Q: What does r2SCAN shifted to the HSE06 gap give for Pr$_{3}$GeO$_{5}$(PO$_{4}$) in No. 14 (remark: 4f levels left out)?
A: The threshold energy for direct absorption of 1 per micrometer is 6.70 eV, the calculated offset of the absorption onset above the band gap is 0.19 eV, the threshold energy for direct absorption of 10 per micrometer is 6.97 eV, the direct optical absorption coefficient α at λ = 589 nm is 0.00 per μm and the ideal solar cell efficiency for a 0.5 μm thick absorber with direct absorption only is 0.0 %.

Q: What does hybrid DFT (HSE06) give for C$_{10}$H$_{22}$N$_{2}$O in No. 15?
A: The calculated smallest direct gap is 6.48 eV and the calculated E$_{g}$ (with SOC) is 6.32 eV.